Calculated properties

Cs2OsO2F4 in C2/m, ε_[001] = +2.4%, uniaxial; DD-r2SCANH; computed E_g^dir: 5.651 eV
NaLaGeO4 in P4/nmm, using the NaLaHfO4 cell parameters; TASK; computed E_g^dir: 2.349 eV
AgCuBi2Se4 in I-4, at 4 GPa; HSE; computed E_g^dir: 1.439 eV
SiSSe in Ima2, +1% (010) biaxial strain; SCAN+rVV10 (remark: doubtful: it relaxed to a cell whose proportions differ from the given one's by over 8%); computed E_g^dir: 2.807 eV
ordered BaCaSi0.5Ge0.5Se4 in Pm; r²SCAN; computed E_g^dir: 2.179 eV
Sc2O3 in C2/m; HSE; computed E_g^dir: 5.763 eV; vs expt.: Sc2O3 (Ia-3): band gap = 6.0 eV (approximate)
ordered In0.5Al0.25Ga0.25Sb0.25As0.75 in Cm; HSE; computed E_g^dir: 0.805 eV
YGeTe3 in P-31m, using the ScGeTe3 cell parameters; HSE06+D3(BJ); computed E_g^dir: 0.995 eV
RbScO2 in P63/mmc; HSE; computed E_g^dir: 5.508 eV
SnC in P42/mnm, +1% uniaxial strain along [001], other dimensions held; HSE (remark: doubtful: the pseudopotential, basis or grid may have caused an error); computed E_g^dir: 2.456 eV
MgCdSe2 in R3m, on the lattice of MgZnSe2; DD-PBE0+SOC; computed E_g^dir: 2.745 eV
NaHS in I4/m; HSE; computed E_g^dir: 3.966 eV
AlB3P2As2 in P3m1; GFN1-xTB (tight binding); computed E_g^dir: 0.159 eV
PbCd3S2Te2 in P3m1; HSE12s; computed E_g^dir: 1.146 eV; reciprocal of the direction-averaged inverse hole effective mass: 0.366 m_e
tetragonal PtS, -1.5% (100) biaxial strain; MS-PBEl; computed E_g^dir: 0.694 eV; vs expt.: unstrained PtS (tetragonal, B17, P42/mmc): optical gap = 0.8 eV (polycrystal)
ordered InP0.8Sb0.2 in Imm2; r²SCAN; computed E_g^dir: 0.305 eV